We ran DD-PBE0 on interstitial H in amorphous InGaZnO4 (cooled at 3 K/ps) (168-atom sample no. 3, Fermi level at the conduction band minimum, against ½H2) (remark: a learned potential made the glass; the activation energy is too high, to judge by measurements) and found that its formation plus migration energy for long-range diffusion, from the lowest-energy site, charge state +1 is 0.68 eV.